DFT results

Mn5O8 (manganese oxide) in C2/m, no. 12; HSE06 (remark: without scattering by spins); lattice contribution to the a-axis thermal conductivity at 300 K (HSE06 + BTE) 10.79 W/m·K; κ_ph,b (300 K, HSE06 BTE) 15.04 W/m·K; phonon thermal conductivity along c at 300 K from Boltzmann transport calculations with the HSE06 hybrid functional 16.96 W/m·K; isotropic average of κ_l at 300 K in the absence of isotopic disorder (HSE06 Boltzmann transport calculation) 13.87 W/m·K; maximum directional lattice thermal conductivity κ_lat at T = 300 K (BTE with HSE06 force constants) 17.03 W/m·K